Task: estimate the r²SCAN result for a (331)-oriented C15 ZrIr₂ surface (Ir termination above Zr).
Answer: workfunction 4.20 eV

Task: estimate the r2SCAN+rVV10 result for the (0001) surface of Bi2Ge3Te6 [R3m] (ending in Ge over Te, Te, Ge, Te and Ge).
Answer: workfunction 4.11 eV

Task: estimate the r²SCAN result for a (103) slab of strontium iron cobalt germanide (SrFeCoGe₂) [#119] (Co termination above Ge).
Answer: workfunction 3.81 eV

Task: estimate the r²SCAN result for a (011) slab of technetium phosphide (TcP₃) [#62] (P termination above TcP₂).
Answer: workfunction 4.99 eV